A (100) film of HfGe2BiO8 (about 10 Å thick, with S for the outermost O) was studied in HSE06, where its calculated energy band gap equals 0.00 eV. Within AM05, Sr2Pt2In (C2/c, #15) is found to have a density of states within about 0.2 eV of the Fermi energy of 0.379 states/eV per atom. Within r2SCAN0, ordered Cd0.75Zn0.25S0.25Se0.75 (Pm, #6) is found to have a calculated largest energy gap near the Fermi level of 2.535 eV and a calculated energy gap between occupied and unoccupied states of 2.535 eV. Within B1WC, a neutral K_Au center in K5AuBi2 (R-3m, #166) (calculated in a cell of 32 atoms) (remark: doubtful) is found to have a calculated largest energy gap near the Fermi level of 0.958 eV and a calculated energy gap between occupied and unoccupied states of 0.958 eV. A neutral H_i center in tetragonal PdO (P42/mmc, #131) (32-atom simulation cell, O-rich chemical potentials) was studied in GGA-PBEsol, where its formation energy E_f equals 0.19 eV. Sc8ZrN6 (R-3, #148) was studied in r2SCAN+SOC, where its density of states within about 0.4 eV of the Fermi energy equals 0.356 states/eV per atom. Within rVV10, HfSn2S2Se4 (C2/m) is found to have a lowest zone-center optical phonon frequency (negative if imaginary) of 30.99 cm⁻¹. A Zr_Hf center (site 3 of 3) in Hf5TiN6 (P-6m2, #187) (1 out of 20) was studied in r²SCAN (remark: doubtful), where its ΔE_sub equals -0.04 eV. A Sb_Te center (site 3 of 6) in Cd4Hg3SeTe6 (P1, #1) (1 out of 12) was studied in PBEsol+D3(BJ), where its ΔE_sub equals 1.22 eV. Within HSE12s, the (100) surface plane of B19 TiPd (Pmma, #51) (t_film = 11.3 Å) (remark: doubtful: it includes the strain energy of another functional's geometry) is found to have a γ_surf of 1.85 J/m2. Within r²SCAN, SrMo8C9 (Cc, #9) (intermediate pair) (remark: doubtful: the cell, or its vacuum, may be too small for this result) is found to have a pair interaction energy (negative = attractive) of -0.515 eV. A neutral Sc_Cu center (site 3 of 3) in MgSc6Cu5 (Cmmm, #65) (calculated in a cell of 36 atoms) was studied in HSE12, where its density of states within about 0.4 eV of the Fermi energy equals 0.524 states/eV per atom. Zr4As3N (Pm-3m, #221) was studied in r²SCAN, where its density of states within about 0.4 eV of the Fermi energy equals 0.482 states/eV per atom and its maximum phonon frequency at Γ (simulation cell) equals 285.5 cm⁻¹. Ba2Cu2BiS5 (C2/m) was studied in GGA-PBEsol, where its lowest zone-center optical phonon frequency (negative if imaginary) equals 50.85 cm⁻¹. Cu3Pd3In2SnSb (Pm) was studied in MACE-MPA-0 (machine-learned potential), where its θD from elastic constants equals 200.2 K. Within AM05, the (100) surface plane of Cs2SnBrI3 (Immm, #71) (t_film = 8.6 Å) (remark: doubtful: it includes the strain energy of another functional's geometry) is found to have a γ_surf of 0.11 J/m2.